Simulation summary

Ge(100)-(2×1), with one H on each dimer atom, after adsorbing 0.8 O per nm², removal of one surface atom as Ge(g), 1.28 nm² cell
functional: RPBE//r2SCAN+rVV10
remark: not checked against measurements; an upper bound
removal energy (at the easiest site found, with any ligands taken from the surface): 4.18 eV

H-terminated Si(111) (one H per top Si atom) with 3.5 H per nm² additionally adsorbed, removal of one surface atom as SiH4(g), 1.15 nm² cell
functional: rev-vdW-DF2//r2SCAN+rVV10
remark: not checked against measurements; a rebuilt layer, which a real surface needn't reach; an upper bound
removal energy (at the easiest site found, with any ligands taken from the surface): 1.81 eV